Calculated properties

Within r²SCAN+rVV10, BaAu2Sb2 (space group P2_1/m) is found to have a ρ of 9.80 g/cm3.
RbAu2P (space group Cmcm) was studied in r²SCAN+rVV10, where its ρ equals 7.50 g/cm3.
K11LiMn4O16 (space group I-42m) was studied in r²SCAN+U, where its ρ equals 2.84 g/cm3.
Within r²SCAN+rVV10, C23H27N3O3S (space group P1) is found to have a ρ of 1.39 g/cm3.
Fe2MnGa (space group P4/mmm) was studied in r2SCAN, where its ρ equals 7.78 g/cm3.
Within r2SCAN, La3CuO (space group Cmcm) is found to have a ρ of 6.77 g/cm3.
Within r2SCAN, Nb2V3Mn (space group R-3m) is found to have a ρ of 7.45 g/cm3.
ScTiIrGa (space group P4mm) was studied in r2SCAN (remark: elastically unstable), where its ρ equals 8.88 g/cm3.
Ba5V5O14 (space group P1) was studied in r²SCAN+U, where its ρ equals 5.71 g/cm3.
Within r²SCAN+U+rVV10, MgCo2Mn4O12 (space group C2) (remark: elastically unstable) is found to have a ρ of 4.71 g/cm3.
CaRhSb2 (space group P4/nmm) was studied in r2SCAN, where its ρ equals 6.63 g/cm3.
Within r2SCAN, YIn2Sn2 (space group Cmcm) is found to have a ρ of 7.10 g/cm3.